Calculated properties

DFT (r2SCAN) run on cubic BAs (boron arsenide) (F-43m), intrinsic stacking fault on (111) finished: fault energy per unit area = 58.8 mJ/m², unrelaxed fault energy = 67.4 mJ/m²